When the band of the antisymmetric N-C stretch of CH3 bonded to N (mixed with the rock of CH3 bonded to N; the lower in wavenumber of 2 such; one mode per cell) at the reacting site before the step NMe2* + H* → HNMe2 (earlier: HNMe2 dissociates at a bond to H) on adsorbate-free Rh(111) (A_cell = 1.0 nm²) is calculated with rev-vdW-DF2 (remark: not checked against measurements), the out-of-plane IR intensity per cell is 0.0 km/mol.
When the tungsten interstitial in monoclinic HfO₂ (lowest-energy structure taken separately for each charge) is calculated with DD-r2SCAN (remark: the spin is unsure; not checked against measurements), the relaxation volume of the defect with charge 0 is 13.7 Å^3, the formation energy sensitivity to equibiaxial tensile strain in the (001) plane for the defect with charge 0, ∂E_form/∂ε is -233 meV/% and the formation energy change per unit tensile strain under [100] uniaxial stress, defect charge 0 is -129 meV/%.
When a Cl atom (in ClMoO2; bonded to Mo) of the adsorbed product of the step MoO2Cl2 → MoO2Cl* + Cl* on bare InAs(110) (coverage 0.64 per nm²) is calculated with HSE06 ΔSCF on r2SCAN+rVV10 geometries (remark: not checked against measurements; the product may have lower forms; less sure, as electrons probably drifted into a level that the hole pulls down), the Cl 2p3/2 binding energy shift relative to Cl bonded to Mo in gas-phase MoO₂Cl₂ is -2.38 eV.
When a substrate-free Hf₀.₅Zr₀.₅O₂ film 8 cation layers thick, cut parallel to the (110) plane of the monoclinic P21/c crystal (cations ordered in alternating Hf and Zr planes, 1 HF per surface, in-plane cell area 38 Å²) is calculated with LDA on r2SCAN+rVV10 geometries (remark: not checked against measurements), the surface formation energy (mean of both faces, relative to the crystal and free HF at 0 K) is 0.58 J m⁻², the energy with respect to the bulk monoclinic (P21/c) phase and isolated HF at 0 K is 172.7 meV per cation, the polymorph energy of the bulk from which the slab was cut, measured from the monoclinic (P21/c) bulk is 0.3 meV per cation and the ΔE_ads per HF vs. the bare slab (exothermic if negative) is -2.529 eV.
We ran PBE0-D3(BJ)/SMD//B3LYP-D4 on the aqueous oxidation of the Ge-Ge bond of Ge(OGeH3)2(GeH3)-GeH3 (a cluster model of germanium under its native oxide) by H2O2 (alternative path (not the lowest found) via multi-step oxidation, 3 extra explicit waters, 1 M etchant) (remark: this method missed its lab check; ωB97M-V's barriers for Ge and SiGe are far above those from measured etch rates) and found that its Gibbs free energy of activation ΔG‡ at 25 °C for the greatest climb from the reactants or any previously reached minimum is 121.0 kJ mol⁻¹.
When the O atom (of those within 4 Å) whose 1s level changes most at an O vacancy holding two H (charge 0) in non-crystalline In–Ga–Zn oxide with [In]:[Ga]:[Zn] = 1:1:2 is calculated with r2SCAN ΔSCF (remark: not checked against measurements; a learned potential made the glass; some sites include a lasting rearrangement of the glass), the average O 1s chemical shift from the mean oxygen binding energy in the defect-free film (8 sites) is -0.10 eV, the O 1s BE shift vs. the defect-free film's O mean (lowest of 8 sites) is -0.81 eV, the O 1s core-level shift (CLS) from the mean O 1s BE of the defect-free film, maximum across 8 sites is 0.31 eV and the 1σ of the O 1s CLS (N = 8 sites) is 0.45 eV.
We ran rev-vdW-DF2 on the band of the O-H stretch of OH bonded to Si (one mode per cell) at the reacting site after the step O-H* + HfCp2Cl2 → O-Hf(C5H5)2Cl* + HCl on α-cristobalite SiO₂(101) slab bearing 4.9 single silanols (≡Si-OH) per square nanometer of surface (A_cell = 1.6 nm²) (remark: such values missed their lab check in r2SCAN+rVV10; the product may have lower forms) and found that its harmonic frequency ω is 3679 cm-1.
We ran rev-vdW-DF2 on an ordered monolayer of the carboxylic acid C7H6O2 (R-COOH → RCOO* + H*, R = phenyl, H* on a surface anion) on bare AlN(10-10) (2.59 molecules per nm², 2 per cell) (remark: this kind of calculation missed its lab check; such tilts were far too large) and found that its average cant angle of the tails, measured from the surface normal is 45 °.
We ran LAK on r2SCAN geometries on an O atom (bonded to 2 In and 1 Ga; 2.89 Å from the defect) at an O vacancy holding one H (charge +1; as H on metal; the missing O was bonded to 2 In and 2 Zn; nearest metals Zn at 1.9 Å, In at 2.0 Å, Zn at 2.3 Å, In at 2.4 Å and Ga at 3.4 Å) in a-InGaZnO₄ model prepared by cooling at 3 K/ps (remark: such values missed their lab check; a learned potential made the glass) and found that its ¹⁷O C_Q is 3.09 MHz.
When a free-standing (0001) film of 7 cation layers cut from wurtzite (P63mc) ZnO (2×2 cell, with 2 × (OH⁻ added on the positive face and H⁺ added on the negative face), doped with 2 N for O and 1 O vacancy per 36 Å² cell, dopants in the middle layers) is calculated with r2SCAN+rVV10 (remark: not checked against measurements; unsure, as the film's gap is nearly or fully closed in r2SCAN+rVV10), the reaction energy for N doping by NH₃ with H₂O given off is 3.190 eV per N.
We ran r2SCAN+rVV10//rev-vdW-DF2 on the reaction AlCl* + H* → Al* + HCl* on Al/Cu-terminated η2-CuAl(001) (axes b < c < a) (remark: this method puts whole depositions too far uphill) and found that its reaction energy with each species adsorbed separately is 1.62 eV.
When a Si atom (in SiH2; bonded to 2 H, and to N of the surface) of the adsorbed product of the step SiH3* → SiH2* + H* (earlier: SiH3(NiPr2) dissociates at its bond to NiPr2) on clean (100)-oriented TiN surface (θ = 0.86 nm⁻²) is calculated with r2SCAN on r2SCAN+rVV10 geometries (remark: the product may have lower forms), the ground-state Bader charge of Si is 1.47 e, the q_Bader(Si) with the core hole (hole charge included) is 0.98 e and the Bader electron gain ΔN of the adsorbate in response to core ionization (overestimates the transferred charge) is 0.91.